With v2-sregTM, we obtain for Bi substituting for Nb (next to 2 C and 4 N) in Ta2Nb2CN3 in Cm (25% Bi) a DOS within ~0.4 eV of EF of 0.345 states/eV per atom.
With HSE, we obtain for MgNiP in P4/nmm, No. 129 a DOS within ~0.4 eV of EF of 0.345 states/eV per atom.
Calculations on Ti4CuZn in P4/mmm with optPBE-vdW yield a DOS within ~0.2 eV of EF of 0.942 states/eV per atom.
With PET-MAD-S 1.6+D3(BJ) (machine-learned potential), we obtain for Zn2Si2PSb2As in C2 a formation energy per atom of -0.12 eV/atom.
With r2SCAN+rVV10, we obtain for a neutral gallium vacancy (site 5 of 7) in Ga7P2As5 in Cm, No. 8 (28-atom supercell, referenced to the pure elements) an energy of formation of 3.74 eV.
Calculations on the (110) surface of Hf2RhZn in P4/mmm (9.3 Å film) with HSE yield a DOS within ~0.2 eV of EF of 0.518 states/eV per atom.
With HSE, we obtain for InSn2 in I4/mmm (remark: doubtful) an average vF of 11.87 10⁵ m/s.
Calculations on a tin atom occupying a silicon lattice site (4-fold site) in Ca2CuZn4Si3 in C222, No. 21 (1 in every 9 substituted) with r²SCAN yield a DOS within ~0.4 eV of EF of 0.244 states/eV per atom.